First-principles data

With PBEsol ΔSCF on r2SCAN+rVV10 geometries, we obtain for the fluorinated (-111) facet of m-HfO2 (θ_F = 18.3 nm⁻²) (remark: its lab check passed, but had no case like this; the surface is metastable, as it has a lower form; its calibration, in a metal, may not carry over) a Hf 4f7/2 binding energy (interior line, about 5 Å deep, referenced to the vacuum level, calibrated to one measured line) of 23.30 eV.